Simulation summary

DFT (r2SCAN) run on Ca5Ga2 (C2/c) finished: density ρ = 2.46 g/cm^3, energy relative to competing phases = 25 meV per atom, atomisation energy per atom = 2.65 eV per atom, total density of states (TDOS) at E_F = 0.53 per eV per atom